DFT results

We ran r²SCAN on MgNb2O4 (#58) and found that its formation energy is -2.75 eV atom⁻¹.

We ran r2SCAN+rVV10 on a (120) slab of vanadium diselenide (#58) and found that its surface energy is 0.72 J/m².

When Y2NF (#166) is calculated with r²SCAN, the formation energy is -2.20 eV atom⁻¹.

We ran r2SCAN+U on Sr2V3O9 (#9) and found that its average volume per atom is 13.2 Å3/atom.

When ScIn2F7 (#8) is calculated with r²SCAN, the theoretical energy gap is 3.28 eV.

We ran r2SCAN+rVV10 on Cs2MgS3 (#12) and found that its formation energy is -1.31 eV atom⁻¹.

When Nd3Au3Sb4 (#220) is calculated with r²SCAN, the shear modulus G is 42 GPa and the Young's modulus of elasticity is 108 GPa.

When the (312) surface of Zr2Ge (I4/mcm) is calculated with r²SCAN, the electron work function is 3.77 eV.

We ran r2SCAN+rVV10 on a (0001) slab of NaTi5O4 (#166) and found that its surface energy is 1.10 J/m².

When sodium diselenide (#194) is calculated with r2SCAN+rVV10, the average volume per atom is 24.6 Å3/atom.

When Li2CaSiS4 (#121) is calculated with HSE06, the formation energy is -1.46 eV atom⁻¹.

We ran r2SCAN+rVV10 on MnIn31As31Se (#8) and found that its average volume per atom is 28.1 Å3/atom.

We ran r²SCAN on a (110) slab of Sr2Al2S5 (#63) and found that its surface energy is 0.28 J/m².

We ran r²SCAN on Y3BiO6 (Ia-3) (remark: with spin-orbit coupling) and found that its E_compound − E_competing phases is 51 meV/atom.

When RhTi23O48 (#8) is calculated with r2SCAN+U, the theoretical energy gap is 0.55 eV.

We ran r²SCAN on Zr3S4 (Cmmm) and found that its bulk modulus is 103 GPa.

We ran r²SCAN on CoIrGa2 (#225) (NM calculation) and found that its formation energy is -0.29 eV atom⁻¹.

When Ti16Ga7C8Br (#187) is calculated with r²SCAN, the calculated density is 5.42 g/cm³, the E_compound − E_competing phases is 37 meV/atom, the cohesion energy is 5.75 eV atom⁻¹ and the D(EF) is 0.36 per eV per atom.

When Zr8O15H2 (Pmm2) is calculated with r²SCAN, the formation energy is -3.34 eV atom⁻¹.

When CsZr5N6 (#194) is calculated with r2SCAN+rVV10, the shear modulus G is 99 GPa and the Young's modulus of elasticity is 251 GPa.

When Li2PrNdTe4 (#10) is calculated with r²SCAN, the bulk modulus is 34 GPa.

When a (001) slab of InIr3Te2S3 (#19) is calculated with r2SCAN+rVV10, the surface energy is 1.20 J/m².

When calcium iridate (#148) is calculated with r²SCAN, the shear modulus G is 45 GPa and the Young's modulus of elasticity is 124 GPa.

When Cu2C3S3 (#2) is calculated with r²SCAN, the calculated density is 3.65 g/cm³, the E_compound − E_competing phases is 177 meV/atom, the cohesion energy is 4.91 eV atom⁻¹ and the D(EF) is 0.14 per eV per atom.